| Formula | Case | Method | Remark | Result |
|---|---|---|---|---|
| amorphous In-Ga-Zn oxide (In:Ga:Zn = 1:4:1) | O atom (neighbours Ga at 1.82 Å (which has 3 O), Ga at 1.99 Å (5 O), In at 2.18 Å (5 O); 5.64 Å from the defect) at an O vacancy holding one H (charge 0; as H on metal; the missing O was bonded to 1 In, 1 Ga and 2 Zn; nearest metals Zn at 1.7 Å, Zn at 1.9 Å, Ga at 2.2 Å, In at 2.4 Å and Ga at 3.5 Å) | LAK on r2SCAN geometries | not checked against measurements; a learned potential made the glass; this form is never the stable one in HSE06 | isotropic hyperfine interaction constant of the ¹⁷O nucleus -51.1 MHz; smallest-magnitude ¹⁷O A-tensor principal component -34.7 MHz; intermediate-magnitude ¹⁷O A-tensor principal component -35.4 MHz; principal ¹⁷O HFCC (largest in magnitude) -83.2 MHz |
| α-cristobalite SiO<sub>2</sub> (101) with silanol number α<sub>OH</sub> = 4.9 nm⁻² (single silanols) | O atom (in C10H11HfO; bonded to H and Hf; accepting an H bond from O, donating an H bond to O) of the adsorbed product of the step O-Hf(C5H5)2Cl* + H2O → O-Hf(C5H5)2(OH)* + HCl (earlier: HfCp2Cl2 binds at O-H and loses Cl as HCl), adsorbed at an areal density of 0.61/nm² | r2SCAN ΔSCF on r2SCAN+rVV10 geometries | its lab check passed, but had no case like this; the product may have lower forms | E<sub>B</sub>(O 1s) (adsorbate-free surface E<sub>vac</sub> = 0, calibrated to one experimental line) 536.86 eV; O 1s core-level shift with respect to the substrate line -1.11 eV; initial-state component of the O 1s binding energy shift with respect to the substrate line -0.68 eV; core-hole screening contribution to the O 1s BE shift relative to the substrate signal -0.43 eV |